GeSi (R-3m) by DFT (r2SCAN) -> E_form 0.01 eV per atom